First-principles data

WC (space group P6̄m2), chromium diffusion by exchange with a vacancy, on W's site, paired with a vacancy of W / optB86b-vdW on r2SCAN geometries (remark: not checked against measurements) / impurity–vacancy binding energy (positive if attractive) 0.06 eV
clean Al(111) surface, O atom (bonded to 3 Al of the surface) of reacted RuO4 (split into O3Ru (on Al) and O (on Al)), coverage 0.91 per nm² / r2SCAN on r2SCAN+rVV10 geometries (remark: other products may be lower) / net Bader charge of the oxygen atom in the ground state -1.75 e / Q_Bader of O (final state, incl. core-hole charge) -1.07 e / core-hole-induced increase in the adsorbate's Bader electron count (overestimates CT) 0.43
VSi₂ (space group P6₂22), C40 structure, in shear on (0001) along [01-10], other stresses relaxed / RPBE (remark: not checked against measurements) / engineering shear strain at peak shear stress 21 %
m-HfO₂, substitutional calcium impurity at the hafnium site complexed with a substitutional nitrogen impurity at the oxygen site (CaHf–NO), charge -2, spin 1/2, on the O site with 4 Hf at a mean 2.20 Å, about C1 symmetry, nucleus: Hf with 6 O at 2.08 to 2.24 Å and 1 N at 2.19 Å, 2.19 Å from the atom with the most spin / r2SCAN on HSE06 geometries (remark: the isotropic part lacks core polarization) / isotropic hyperfine coupling constant of ¹⁷⁷Hf -23.1 MHz / ¹⁷⁷Hf anisotropic hyperfine parameter b (A∥ = a + 2b) -1.06 MHz
Si₀.₅Ge₀.₅(001)-(2×1) at the Si in-plane lattice parameter (ε = −2.0%), otherwise clean, reaction BCl2* → BCl* + Cl* (decomposition of an adsorbed fragment; the group's Cl moves to a surface Si atom that is two bonds from its site, and its B atom bonds to a surface Ge atom that is two bonds from its site) at the two atoms of one dimer (Si-BCl2 and Si-Cl), 2.36 nm² cell / HSE06-D3(BJ)//r2SCAN+rVV10 (remark: not checked against measurements; one random arrangement of the alloy) / reaction energy into the product at the optimal site identified -0.06 eV
amorphous In-Zn-O with In:Zn = 1:2, Zn atom (bonded to 3 O and 1 H; to 4 O without the defect; 1.69 Å from the defect) at an O vacancy holding one H (charge -1; as H on metal; the missing O was bonded to 4 Zn; nearest metals Zn at 1.8 Å, Zn at 1.8 Å, Zn at 2.0 Å, Zn at 2.1 Å and Zn at 2.9 Å) / HSE06 on r2SCAN geometries (remark: such values missed their lab check; a learned potential made the glass; it may ionize in a larger cell; metals trap two of the electrons, and in HSE06 such forms are almost never as stable as charge +1) / QCC C_Q for Zn-67 -15.9 MHz
alpha-Co, gallium–vacancy pair (GaCo–VCo), in the lowest form on its migration path / RPBE (remark: a rival form or path lies close; this method missed its lab check) / lowest eigenvalue of the elastic dipole tensor (positive for lattice expansion) -1.4 eV / median of the three elastic dipole tensor eigenvalues (positive when the crystal tends to expand) -0.1 eV / largest eigenvalue of the defect force-dipole tensor (positive when the defect expands the lattice) 0.2 eV
Si₃N₄(0001) (β phase, NH₂: 6.0 nm⁻², NH: 6.0 nm⁻²), N atom (in BClH3N2; bonded to 2 H and N; donating an H bond to N) of the adsorbed product of the step N-BCl2* + N2H4 → N-BCl(NHNH2)* + HCl (earlier: BCl3 binds at N-H and loses Cl as HCl), coverage 0.67 per nm² / PBEsol ΔSCF on r2SCAN+rVV10 geometries (remark: its lab check passed, but had no case like this; the product may have lower forms) / binding energy Eb of the nitrogen 1s level with respect to the vacuum level of the surface without adsorbates (calibrated to one measured line) 403.47 eV / XPS chemical shift of N 1s from the substrate component 2.92 eV